First-principles data

- BaCdSb2 (I4/mmm, No. 139), ISPIN = 1: r2SCAN mean atomic volume 32.5 Å³/atom
- Cs2K3AgAs2 (C2221): r²SCAN+rVV10 mean atomic volume 37.5 Å³/atom